DFT results

With GGA-PBEsol, we obtain for Pb3C2Ge (P3m1) an average DOS within approximately ±0.2 eV of the Fermi level of 0.242 states/eV per atom.

With PW91, we obtain for Mo4IrPt3 (Pmm2) (-1.5% biaxial strain in the (001) plane) an average DOS within approximately ±0.2 eV of the Fermi level of 0.555 states/eV per atom.